First-principles data

Calculations on a neutral O vacancy (VO) (6-fold site) in Ba2LaNbO6 (I4/m, tetragonal) (40-atom cell, from the pure elements) with r2SCAN (remark: doubtful: it includes the strain energy of another functional's geometry) yield an E_form of 6.9 eV.

With LDA, we obtain for a neutral Be vacancy in Sr3BeN2O (P4/mmm) (28-atom cell, from the pure elements) (remark: doubtful: it includes the strain energy of another functional's geometry) an E_form of 5.0 eV.

Calculations on a neutral Zn-on-Ag antisite (site 2 of 3) in SrAg6Zn6 (C2/m) (26-atom cell, from the pure elements) with GAM (remark: doubtful: it includes the strain energy of another functional's geometry) yield an E_form of -0.1 eV.

Calculations on a neutral Co-on-Ti antisite in TiMoCo6 (Pmm2) (32-atom cell, from the pure elements) with MACE-MPA-0 (machine-learned potential) yield an E_form of 1.3 eV.

With r2SCAN, we obtain for a neutral Zr antisite on the Hf site (ZrHf) in Hf3Zr3TiN8 (R-3m, rhombohedral) (30-atom cell, from the pure elements) an E_form of 0.1 eV.

Calculations on a neutral Cu vacancy (site 3 of 3) in TaNbCu2Al2 (Amm2) (36-atom cell, from the pure elements) with r²SCAN+SOC (remark: doubtful: it includes the strain energy of another functional's geometry) yield an E_form of 1.9 eV.

Calculations on a neutral Si vacancy (VSi) (site 3 of 7) in TaTi7Si7Ge (Pm, monoclinic) (32-atom cell, from the pure elements) with PBEsol yield an E_form of 1.9 eV.

Calculations on a neutral La vacancy in LaSc3O6 (R3) (40-atom cell, from the pure elements) with r2SCAN yield an E_form of 13.0 eV.

With r²SCAN+SOC, we obtain for a neutral Si vacancy (VSi) (site 3 of 3) in ordered Ge0.75Si0.25 (P3, trigonal) (72-atom cell, Ge-rich) (remark: doubtful: it includes the strain energy of another functional's geometry) an E_form of 2.6 eV.

With PBEsol, we obtain for a neutral Ga vacancy (VGa) (next to 4 Ag, 6 Ga and 2 Mg) in MgAg2Ga5 (Pbam, orthorhombic) (32-atom cell, from the pure elements) an E_form of 0.2 eV.

Calculations on a neutral Sb vacancy (VSb) in ordered Na2AgP0.5Sb0.5 (Amm2, orthorhombic) (32-atom cell, from the pure elements) with PBEsol yield an E_form of 2.3 eV.

With r²SCAN+rVV10, we obtain for neutral Cu in an interstitial position (Cu_i) in GaPO2S2 (P1, triclinic) (36-atom cell, from the pure elements) an E_form of 2.2 eV.

Calculations on a neutral Al antisite on the Sb site (AlSb) (site 1 of 3) in InAl5As3Sb3 (P3m1, trigonal) (36-atom cell, from the pure elements) with vdW-DF-cx (remark: doubtful: it includes the strain energy of another functional's geometry) yield an E_form of 2.4 eV.

Calculations on a neutral Ni vacancy (VNi) (site 2 of 4) in Ni4AuAgIn6 (P2/m, monoclinic) (36-atom cell, from the pure elements) with r2SCAN yield an E_form of 0.9 eV.

Calculations on a neutral Al antisite on the Ga site (AlGa) (site 2 of 3) in Ga3Al3PSb5 (Pmm2, orthorhombic) (24-atom cell, from the pure elements) with PBEsol yield an E_form of -0.2 eV.

Calculations on neutral N in an interstitial position (N_i) in ordered Ba0.5Ca0.5 (R-3m, rhombohedral) (32-atom cell, Ca-rich) with PBEsol yield an E_form of -1.8 eV.

With HSE06, we obtain for a neutral Sr vacancy (VSr) in Sr3Rh2Cu (R-3c, rhombohedral) (24-atom cell, from the pure elements) (remark: doubtful: it includes the strain energy of another functional's geometry) an E_form of 1.9 eV.

With PBEsol, we obtain for neutral H in an interstitial position (H_i) in BeZnTe2 (P-4m2, tetragonal) (32-atom cell, from the pure elements) an E_form of 1.7 eV.

With OFR2, we obtain for a neutral In-on-Ga antisite (site 2 of 2) in ScInGaN3 (C2) (36-atom cell, from the pure elements) (remark: doubtful: it includes the strain energy of another functional's geometry) an E_form of 0.5 eV.

Calculations on a neutral Hg vacancy (VHg) (next to 4 Se) in ordered Cd0.5Hg0.5Se0.75Te0.25 (P3m1, trigonal) (32-atom cell, from the pure elements) with PBEsol yield an E_form of 2.0 eV.

Calculations on a neutral Ag interstitial in LaYAgZn (P4mm) (32-atom cell, from the pure elements) with SOGGA (remark: doubtful: it includes the strain energy of another functional's geometry) yield an E_form of 0.9 eV.

Calculations on a neutral Al antisite on the Ga site (AlGa) in ordered SrGa0.5Al3.5 (P-4m2, tetragonal) (40-atom cell, from the pure elements) with HSE06 (remark: doubtful: it includes the strain energy of another functional's geometry) yield an E_form of 0.2 eV.

Calculations on a neutral Ta vacancy (VTa) in TaPd6Al (P4/mmm, tetragonal) (32-atom cell, from the pure elements) with MACE-MPA-0 (machine-learned potential) yield an E_form of 2.4 eV.

With r2SCAN, we obtain for a neutral K vacancy in Rb3KH4 (Pm-3m) (32-atom cell, from the pure elements) an E_form of 3.1 eV.

With r2SCAN, we obtain for a neutral Se-on-Au antisite in Cs5AuO2Se (P4/mmm) (36-atom cell, from the pure elements) an E_form of 0.3 eV.

With PBEsol, we obtain for a neutral Mg vacancy in MgY3Ir2RhZn2 (Amm2) (36-atom cell, from the pure elements) an E_form of 1.7 eV.

Calculations on a neutral Cu vacancy (VCu) in CuGaSiO4 (I212121, orthorhombic) (28-atom cell, from the pure elements) with SevenNet-0 (machine-learned potential) (remark: doubtful: it relaxed to a cell whose proportions differ from the given one's by over 8%) yield an E_form of -0.5 eV.

Calculations on a neutral Cu vacancy in CuHg2GaSe4 (I-42m) (32-atom cell, from the pure elements) with HSE06 (remark: doubtful: it includes the strain energy of another functional's geometry) yield an E_form of 1.4 eV.

Calculations on a neutral Nb vacancy in Nb6MoSn (Pm-3) (32-atom cell, from the pure elements) with PBEsol yield an E_form of 3.3 eV.

Calculations on a neutral Ni antisite on the Al site (NiAl) in LaPtNiAl (R3m, rhombohedral) (32-atom cell, from the pure elements) with MACE-MPA-0 (machine-learned potential) yield an E_form of 1.3 eV.

Calculations on a neutral Ti vacancy (13-fold site) in HfTi4N (P-1) (36-atom cell, from the pure elements) with PBEsol yield an E_form of 3.1 eV.

Calculations on a neutral N vacancy (site 3 of 4) in SrMg3SnN4 (Cm) (27-atom cell, from the pure elements) with MS0 (remark: doubtful: it includes the strain energy of another functional's geometry) yield an E_form of 3.0 eV.